Compound; Case; Method; Remark; ⁶⁷Zn quadrupole coupling C_Q (eQV_zz/h) [MHz]
low-density amorphous InGaZnO4 (5.53 g/cm³); Zn atom (bonded to 5 O at 1.88 to 2.47 Å), defect-free, quenched sample 3; HSE06 on r²SCAN geometries; "such values missed their lab check; a learned potential made the glass"; 21.9